- Al1 Pt2 Sr2 in #43: DFT (r2SCAN) field gradient Vzz (Sr) -8.02 ×10²¹ V/m², field gradient's asymmetry (Sr) 0.91, quadrupole coupling size (Sr) 59.1 MHz, highest NQR line (Sr) 9.15 MHz, field gradient Vzz (Al) -2.34 ×10²¹ V/m², field gradient's asymmetry (Al) 0.70
- Fe1 Ir2 Sr2 in #71: DFT (r2SCAN) mean Bader charge (Sr) 1.29 e, mean Bader charge (Fe) 0.16 e, mean Bader charge (Ir) -1.37 e